{"formula": "orthorhombic LaTh2Ir3Cd3", "sg": "Amm2", "xc": "PET-OMat-S (machine-learned potential)", "bulk modulus [GPa]": 108}